Simulation summary

compound; symmetry; system; theory; calculated smallest direct gap [eV]
Zr2GeSiO8; P-4m2; +1.5% biaxial strain in the (100) plane; PBE0@PBE; 7.067